When Ba2TaVN6 (Amm2) is calculated with r2SCAN meta-GGA (remark: doubtful: the cell and its end members may not have kept one structure), the energy relative to the composition-weighted average of BaVN3 and BaTaN3 in their Cmcm forms is 12.68 meV/atom.